DFT results

BaCuSnP (P4/nmm) was studied in r2SCAN+rVV10, where its plasma frequency equals 4.95 eV, its rms Fermi velocity equals 6.10 ×10⁵ m/s, its resistivity times mean free path equals 15.3 ×10⁻¹⁶ Ω m², its lowest plasma frequency equals 1.14 eV, its highest plasma frequency equals 6.01 eV and its resistivity times mean free path along best axis equals 10.6 ×10⁻¹⁶ Ω m².